Within SCAN, ZrBrCl [P4/nmm] is found to have a calculated band gap of 0.00 eV.
ordered Si0.5Ge0.25Sn0.25 [R3m] (+0.8% axial strain in the [1-100] direction) was studied in HSE06, where its calculated band gap equals 0.42 eV.